First-principles data

| compound | space group | case | method | remark | result |
|---|---|---|---|---|---|
| Na2HfI6 | R-3 | sheet, 2 layers | HSE06+D3 | - | cleavage energy 0.13 J/m² |
| HfNb2WN2 | P4mm | neutral Hf vacancy, 24-atom cell, from the pure elements | PBEsol | - | formation enthalpy 3.41 eV |
| WTaS₂Se₂ | P3m1 | Sb at the W position, substitution level 1/4 | vdW-DF-cx | doubtful: it includes the strain energy of another functional's geometry | substitution energy E_sub 4.05 eV |
| Zr3CoAl3Sn2 | P-62m | - | MACE-MPA-0 (machine-learned potential) | - | G_Hill 51.91 GPa; Young's modulus (Voigt–Reuss–Hill average) 132.6 GPa; c11 146.2 GPa; c12 77.52 GPa; c13 68.99 GPa; c33 172.4 GPa |
| PbLiRbCl₆ | P312 | neutral Cl self-interstitial, supercell of 27 atoms | DD-RSH-CAM | - | calculated largest Eg near the Fermi energy 2.796 eV; calculated ε(lowest unoccupied) − ε(highest occupied) 2.408 eV; total spin magnetic moment of the cell 1 Bohr magnetons; maximum site-projected spin moment 0.264 Bohr magnetons |
| AlB2-type MnB2 | P6/mmm | Be substituting for Mn, 1 in 8 | optB86b-vdW | - | D(E) averaged from about 0.4 eV below to about 0.4 eV above EF 0.291 states/eV per atom; spin polarization near EF 6.80 %; total spin magnetic moment of the cell 4.13 Bohr magnetons; maximum site-projected spin moment 2.598 Bohr magnetons |
| LiSr4Bi3O12 | Im-3m | - | HSE06 | - | atomic volume 14.5 Å³/atom |
| Sc₃GeN | Cmcm | Hf at the Sc position (14-fold site), substitution level 1/18 | HSE06 | - | substitution energy E_sub 0.07 eV |
| AgAuHf | P4/mmm | - | vdW-DF | - | D(E) averaged from about 0.2 eV below to about 0.2 eV above EF 0.522 states/eV per atom |
| Mn2FeCo | - | (11-20) film, about 7 Å thick | LDA | doubtful | calculated bandgap energy 0.00 eV |
| MnHfAs2 | P-3m1 | - | mBEEF | - | D(E) averaged from about 0.4 eV below to about 0.4 eV above EF 0.349 states/eV per atom; spin polarization near EF -9.36 %; maximum site-projected spin moment 3.801 Bohr magnetons |
| Ga₂In₂Ba | I4/mmm | (100) surface, t_film = 7.1 Å | PBEsol | - | surface energy per unit area 0.71 J/m² |